DFT results

Ga5Al7 (C2/m, monoclinic), neutral Ga monovacancy (next to 10 Al and 2 Ga), cell size N_atoms = 36 by DFT-r2SCAN → mean radial shift ⟨Δr⟩ of the defect's first neighbours (negative if inward) -0.048 angstrom, max. displacement of host atoms 0.171 angstrom
TiFeCoGa (F-43m, cubic), neutral Fe monovacancy, cell size N_atoms = 32 by DFT-r2SCAN → mean radial shift ⟨Δr⟩ of the defect's first neighbours (negative if inward) -0.051 angstrom, max. displacement of host atoms 0.076 angstrom
Ta4Co7Ag (R-3m, rhombohedral), neutral Ta monovacancy (next to 3 Ag, 9 Co and 4 Ta), cell size N_atoms = 36 by DFT-r2SCAN → mean radial shift ⟨Δr⟩ of the defect's first neighbours (negative if inward) -0.012 angstrom, max. displacement of host atoms 0.236 angstrom
Hf4TaC3N2 (Cm), neutral N vacancy (next to 4 Hf and 2 Ta), 30-atom cell by DFT-r2SCAN → mean radial shift ⟨Δr⟩ of the defect's first neighbours (negative if inward) 0.053 angstrom, max. displacement of host atoms 0.086 angstrom